melt-quenched amorphous InGaZnO$_4$ (quench rate 270 K/ps), Zn atom (bonded to 4 O at 1.90 to 2.11 Å) (the lower in coupling of 2 such), sample 2, generated by quenching, no defect introduced by HSE06 on r²SCAN geometries (remark: such values missed their lab check; a learned potential made the glass) => quadrupole coupling C_Q of ⁶⁷Zn -26.3 MHz
In-Ga-Zn oxide (amorphous, 1:1:2 metal atomic ratio), Zn atom (bonded to 4 O; 3.72 Å from the defect) at interstitial H (charge +1; as a hydroxyl; nearest metals Zn at 2.6 Å, In at 2.6 Å, In at 2.8 Å, Zn at 2.8 Å and Ga at 3.0 Å) by HSE06 on r²SCAN geometries (remark: such values missed their lab check; a learned potential made the glass) => quadrupole coupling C_Q of ⁶⁷Zn 29.3 MHz
In-Ga-Zn oxide (amorphous, 2:1:3 metal atomic ratio), Zn atom (bonded to 4 O; 2.84 Å from the defect) at interstitial H (charge -1; as H on metal; nearest metals Ga at 1.7 Å, Zn at 2.0 Å, Zn at 2.4 Å, Zn at 2.8 Å and Zn at 3.2 Å) by LAK on r²SCAN geometries (remark: such values missed their lab check; a learned potential made the glass; usually not the lowest form at this charge) => quadrupole coupling C_Q of ⁶⁷Zn -26.6 MHz
amorphous indium zinc oxide with an atomic In:Zn ratio of 1:3, Zn atom (bonded to 5 O; 3.46 Å from the defect) at interstitial H (charge -1; as H on metal; nearest metals Zn at 1.7 Å, Zn at 1.8 Å, Zn at 2.5 Å, Zn at 2.6 Å and Zn at 3.0 Å) by DFT (r2SCAN) (remark: such values missed their lab check; a learned potential made the glass; usually not the lowest form at this charge; includes a lasting rearrangement of the glass) => quadrupole coupling C_Q of ⁶⁷Zn 28.7 MHz, field-gradient asymmetry η 0.31